Calculated properties

Formula	Symmetry	Case	Functional	Volume [Å³/atom]
orthorhombic Nb2NiPt	No. 25	1/1 superlattice	PET-OMat-S (machine-learned potential)	15.6